Calculated properties

[r2SCAN meta-GGA] LaGd3Y4Bi4 in C2/m, No. 12: electronic density of states near the Fermi level (within about 0.4 eV) = 0.695 states/eV per atom, spin polarization around the Fermi energy = -2.24 %, max. atomic spin moment m_s = 7.737 μB, E_mix (ref. LaYBi and GdYBi, both I4/mmm) = 8.7 meV/atom
[r2SCAN meta-GGA] MnGa2 in P6/mmm: electronic density of states near the Fermi level (within about 0.4 eV) = 0.419 states/eV per atom, maximum zone-centre vibrational frequency of the computational cell = 242.7 cm^-1